## NH2/H-terminated AlN(10-10) (one NH2 on each top-layer Al, one H on each top-layer N), Cl atom (bonded to B; accepting an H bond from N; one of 2 alike) of intact adsorbed BCl3, adsorption density 1.08 nm⁻²
r2SCAN on r2SCAN+rVV10 geometries results
ground-state QTAIM charge of Cl: -0.72 e
Bader charge on Cl in the core-hole state, including the charge of the hole: 0.01 e
extra electrons in the adsorbate's Bader volumes with the core hole relative to the ground state (overestimate of charge transfer): 0.14

## W(110), with half a layer of O in threefold hollows (2×1), surface W atom (bonded to O and 10 W, and to 2 O of the adsorbate; 1.1 Å below the adsorbate-free surface's top heavy atom) beside reacted RuO4 (split into O2Ru (on W) and 2 × O (on W)), coverage 0.88 per nm²
PBEsol ΔSCF on r2SCAN+rVV10 geometries results
remark: its lab check passed, but had no case like this; other products may be lower
W 4f7/2 binding energy (referenced to the Fermi level, calibrated to one measured line): 31.90 eV
W 4f7/2 binding energy shift relative to the substrate peak: 0.50 eV

## Te-substituted AlSb (F-43m, 1.56% Te occupancy on the Sb site, 2.7×10²⁰ cm⁻³), periodic dopant array, charge state q = 0, cell fixed to the undoped r2SCAN+rVV10 lattice, no SOC
r2SCAN results
remark: not checked against measurements
rms electron–impurity matrix element times supercell volume at momentum transfer 1.02 Å⁻¹, 0.02 eV from the band edge: 100 eV Å³

## diamond(100)-(2×1) surface whose dimer atoms each carry one F, etch step H(g) → H (on its neighbour C), with the surface's C-C parted (the first reaction of H• near the C-C back bond of (*C)2(*CF)CF), 1.01 nm² supercell
r2SCAN+rVV10 results
Bader charge of the reacting C atom at the transition state: -0.06 e
Bader charge of the reacting H atom at the transition state: 0.12 e

## TiAl3 (I4/mmm), interstitial He, most stable site, He next to 1 Ti and 4 Al
r2SCAN results
He vibrational energy ħω (lowest of three modes, frozen host lattice): 56 meV
ħω_2 of He in the frozen host (ω1 ≤ ω2 ≤ ω3): 56 meV
energy of the highest of the three local vibrational modes of He in a frozen host lattice: 106 meV

## the aqueous cleavage of the Si-N bond of Si(OH)F2-NHSiH3 (a cluster model of silicon nitride) by HF2⁻ with NH4⁺, 3 further explicit waters, etchant at 1 mol/L, its parts already together, associative path
PBE0-D3(BJ)/SMD//B3LYP-D4 results
remark: this method missed its lab check
ΔG(separated reactants → adduct IM3) at 25 °C: -9.0 kJ mol⁻¹
Gibbs free energy of TS4 (Si–N cleavage and H transfer) relative to the separated reactants at 25 °C: 8.5 kJ mol⁻¹
Gibbs free energy of the product complex relative to the separated reactants at 25 °C: -40.0 kJ mol⁻¹

## adsorbate-free wurtzite-type ZnO(10-10), Cl atom (in Cl3Si; bonded to Si, and to Zn of the surface) of the adsorbed product of the step SiCl3* → SiCl2* + Cl* (earlier: Si2Cl6 dissociates at its bond to SiCl3; SiCl3 = trichlorosilyl), adsorption density 0.75 nm⁻²
r2SCAN ΔSCF on r2SCAN+rVV10 geometries results
remark: its lab check passed, but had no case like this; the product may have lower forms
Cl 2p3/2 BE (vs. E_vac of the adsorbate-free surface, one-point calibration to experiment): 204.64 eV

## amorphous mixed oxide of indium, gallium and zinc in the atomic proportions 1:1:2, O atom (neighbours Zn at 1.96 Å (which has 3 O), Ga at 2.03 Å (3 O), In at 2.13 Å (5 O), Zn at 2.19 Å (4 O); 2.96 Å from the defect) at an O vacancy (charge 0; the missing O was bonded to 2 In, 1 Ga and 1 Zn; nearest metals Ga at 1.6 Å, In at 1.9 Å, Zn at 2.3 Å, In at 2.7 Å and Ga at 3.0 Å)
r2SCAN with half a core hole results
remark: such values missed their lab check; a learned potential made the glass; includes a lasting rearrangement of the glass
change in oxygen K-edge X-ray absorption onset energy from that of the same atom without the defect: -0.49 eV
defect-induced shift of the same atom's O K-edge absorption centroid: -0.48 eV

## SiHI3 on δ-Ni2Si(100) in the b < a < c setting, Ni-terminated, precovered with PF3 (2.9 nm⁻²), supercell area of 1.05 nm²
rev-vdW-DF2 results
remark: the layer rearranges into a higher form than its reference, and a lower one may exist; an adsorbate has partly split; an adsorbed state may be short-lived
net Bader charge of the adsorbate: 0.08 e
adsorbate-induced work function change: -0.38 eV
maximum harmonic vibrational wavenumber of the adsorbate: 1651 1/cm

## a bilayer of HfSSe (Se-Hf-S from the bottom) on HfS2 in AbC BcA stacking, sites lettered from the bottom, anions in capitals, strained to a common lattice
LDA results
remark: not checked against measurements
stacking energy relative to AbC AbC: 38.65 meV per unit cell
spacing of the atomic planes bounding the van der Waals gap: 3.032 angstrom
electrostatic potential offset between vacuum plateaus (top minus bottom): 67.5 mV
interlayer C-mode frequency (rigid-layer approximation): 8.4 1/cm
wavenumber of the rigid-layer breathing mode: 29.9 1/cm

## single titanium adatom at the B-type step edge, with its triangular microfacet, on platinum (111)
transition-state theory on r2SCAN+rVV10 with PBEsol's prefactor results
remark: this method missed its lab check on barriers; the adatom is metastable, as it's lower once it enters or rearranges the surface; the slab's magnetism may be an artefact
ledge-diffusion hop rate per path along the step bottom at 25 °C: 170000 s⁻¹
ledge-diffusion hop rate per path along the step bottom at 100 °C: 4.6e+06 s⁻¹
ledge-diffusion hop rate per path along the step bottom at 250 °C: 1.9e+08 s⁻¹
ledge-diffusion hop rate per path along the step bottom at 400 °C: 1.5e+09 s⁻¹

## RhSi (Pnma, No. 62), V_Si–I complex
PBEsol on rescaled r2SCAN geometries results
remark: not checked against measurements; the lowest interstitial has a host atom off its site, which may take a high barrier to reach; the small cell strains the interstitial, raising its energy
base-10 logarithm of the number of vacancies per host atom needed to bind half of the iodine atoms at 100 °C: -74.8
base-10 logarithm of the number of vacancies per host atom needed to bind half of the iodine atoms at 400 °C: -41.3
base-10 logarithm of the number of vacancies per host atom needed to bind half of the iodine atoms at 800 °C: -25.8